G₀W₀@r2SCAN (with r2SCAN's spin-orbit coupling added) run on Mg₂TeS (I4̄2d, tetragonal) finished: calculated lowest direct energy gap at the G0W0 level including spin–orbit interaction = 4.17 eV, calculated G₀W₀+SOC gap difference Eg(direct) − Eg(fundamental) = 0.00 eV